HCO adsorbed on Ir(211) precovered with 12.8 F per nm², 1.09 nm² cell
functional: rev-vdW-DF2
remark: this method missed its lab check on clean surfaces; the layer rearranges into a higher form than its reference, and a lower one may exist
formation energy relative to CH4(g), H2O(g) and H2(g): 1.83 eV
ΔE_ads relative to the clean surface (positive = weaker adsorption): 1.18 eV

C vacancy near the interface of SiO2 on the (1-100) face of 4H-SiC, 5.6 Å into the 4H-SiC from interface 2, at a site bonded to 4 Si, Fermi level at the VBM of 4H-SiC, against graphite
functional: hybrid DFT (HSE06)
remark: one site in one model; not checked against measurements
formation energy (q = +2): 1.65 eV
formation energy (q = +1): 3.20 eV
formation energy (q = 0): 4.88 eV
formation energy (q = -1): 7.52 eV
formation energy (q = -2): 10.29 eV

cyclo-C(CHCH3)CHCHCHCH 1,3-cyclohexadiene Rh species adsorbed on Rh(100), chd: 1,3-cyclohexadiene
functional: rev-vdW-DF2
remark: this method missed its lab check; a bond is so stretched that an adsorbate may be little more than its pieces; an adsorbate's ring lies on the surface, and has nearly left its metal
energy of formation from Rh(s), CH4(g) and H2(g): 9.20 eV

NH2(ads) on NH-precovered Mo(321) with a NH areal density of 14.4 × 10^14 cm⁻², periodic surface cell of 1.11 square nanometres
functional: optB88-vdW//rev-vdW-DF2
remark: the same calculation in rev-vdW-DF2 missed its lab check on clean surfaces; the search may have missed a lower arrangement of the layer
E_form using NH3 gas and H2 gas as references: -1.34 eV
ΔE_ads relative to the clean surface (positive = weaker adsorption): 0.41 eV